First-principles data

r2SCAN run on NbW₃TeS₃Se₄, free-standing 2D crystal finished: mean distance to the nearest neighbour = 2.483 Å, height between the outermost atoms = 3.620 Å, lattice constant a = 6.681 Å, lattice constant b = 6.685 Å, mean distance from S to its 3 nearest neighbours = 2.420 Å, mean distance from Te to its 3 nearest neighbours = 2.741 Å
PBE run on Fe₂Pt₃Ni (001) surface in P2/m, No. 10, film 19.8 angstroms in thickness finished: mean distance to the nearest neighbour = 2.652 Å, distance between the film's outermost nuclei = 17.51 Å, shortest distance between two atoms = 2.625 Å
r2SCAN run on D0a NbNi₃ (100) surface, film 4.2 angstroms in thickness finished: mean distance to the nearest neighbour = 2.429 Å, distance between the film's outermost nuclei = 2.090 Å, shortest distance between two atoms = 2.409 Å
PBE run on IrNiSi₂ (100) surface in Pmn2₁, No. 31, film 3.5 angstroms in thickness finished: mean distance to the nearest neighbour = 2.245 Å, distance between the film's outermost nuclei = 1.815 Å, shortest distance between two atoms = 2.223 Å